First-principles data

Compound & Symmetry & System & Theory & Remark & Result \\
\hline
hexagonal NbTaNa$_2$O$_4$ & P$\bar{6}$m2 & - & r²SCAN & - & theoretical density 7.34 g/cm^3; ΔE vs. competing phases 9 meV/atom; cohesive energy 5.94 eV atom⁻¹ \\
CmVO4 & I41/a & - & r²SCAN+U & - & B$_0$ 145 GPa \\
monoclinic FeCaF$_5$ & C2/c & - & r²SCAN+U & - & B$_0$ 79 GPa \\
tetragonal Pd$_3$Ta$_5$Se & P4/nmm & - & r²SCAN & - & ΔH$_f$ -0.42 eV atom⁻¹ \\
tetragonal GaCuPd$_2$ & I4/mmm & - & PBEsol & - & theoretical density 10.66 g/cm^3; density of states at the Fermi energy 0.24 per eV per atom \\
Lu3Ga2Al3O12 & Ia-3d & - & r²SCAN, quasi-harmonic to first order & - & mean linear thermal expansion coefficient at 300 K from r2SCAN 7.0 ppm/K; mean α$_L$ (r²SCAN, 300–1000 K) 8.4 ppm/K; mode-averaged Grüneisen parameter at 300 K calculated with the r²SCAN functional 1.41; isochoric temperature derivative of pressure at 300 K from r2SCAN 3.88 MPa/K \\
triclinic MgCu$_8$Y$_3$O$_{16}$ & P1 & - & HSE06 & - & calculated VBM–CBM gap 1.69 eV \\
cubic Fe$_5$Ti$_4$Sb$_4$(310) & P$\bar{4}$3m & - & r²SCAN & - & E$_{surf}$ 1.60 J/m^2 \\
monoclinic Ni$_5$O$_8$ & C2/m & - & Meep, on r²SCAN+U with the gap of HSE06 & - & WGP extinction ratio at 365 nm 31.2 dB; TM transmittance of the wire-grid polarizer at 365 nm 64 % \\
orthorhombic SnNb$_2$Ta & Ama2 & - & phonons alone in r²SCAN, at 300 K & - & electron MFP at 300 K from r²SCAN 0.8 nm \\
hexagonal copper antimony ditelluride & P6$_3$mc & - & r²SCAN & - & calculated VBM–CBM gap 0.50 eV \\
tetragonal Be$_2$VNb$_4$Si & I4/mcm & - & r²SCAN & the magnetic order is undecided & net magnetization 0.07 μ_B/atom \\
K2SrBeI4Br2 & Cmc21 & - & r²SCAN & - & theoretical density 3.44 g/cm^3; ΔE vs. competing phases 28 meV/atom; cohesive energy 3.10 eV atom⁻¹ \\
orthorhombic WYB$_4$ & Cmmm & - & r²SCAN+rVV10 & - & calculated VBM–CBM gap 0.00 eV \\
tetragonal Tc$_4$K$_3$O$_{12}$ & P4/mmm & - & r²SCAN+rVV10 & - & B$_0$ 219 GPa \\
triclinic NbTlI$_3$BrCl$_2$(100) & P1 & - & r²SCAN+rVV10 & may be polar & E$_{surf}$ 0.17 J/m^2 \\
tetragonal SnInAgSe$_4$(116) & I$\bar{4}$ & - & r²SCAN+rVV10 & may be polar & E$_{surf}$ 0.53 J/m^2 \\
potassium zinc vanadium oxide K$_2$ZnV$_2$O$_7$ & #113 & (102) face & r²SCAN+rVV10 & perhaps lowered by a distortion & E$_{surf}$ 0.51 J/m^2 \\
tetragonal AlY$_2$Ge$_2$ & P4/mbm & - & r²SCAN & - & volume 21.1 Å³ per atom \\
orthorhombic AlZnNOF$_6$ & Imma & - & HSE06 & - & calculated VBM–CBM gap 2.39 eV \\
tetragonal Ti$_4$N$_3$ & I4/mmm & - & r²SCAN & - & α²F-weighted log-average phonon energy from r2SCAN 29.1 meV; intrinsic London penetration depth calculated with r²SCAN 64 nm; intrinsic coherence length ξ$_0$ from r²SCAN 73 nm; superconducting gap variation over the Fermi surface (r2SCAN) 58 %; λ⟨ω²⟩ (r2SCAN) 868 meV² \\
tetragonal SnZnRu$_4$Ta$_2$(102) & I4$_1$/amd & - & r²SCAN & - & E$_{surf}$ 2.48 J/m^2 \\
Ti3Mo4C7 & P3m1 & (01-13) surface & r²SCAN & - & E$_{surf}$ 2.72 J/m^2 \\
MgZnSi2N4 & P21 & (20-1) surface & r²SCAN & - & E$_{surf}$ 2.25 J/m^2 \\